Be2Ge2As3P (C2) by HSE06 => net moment 0.00 μB per atom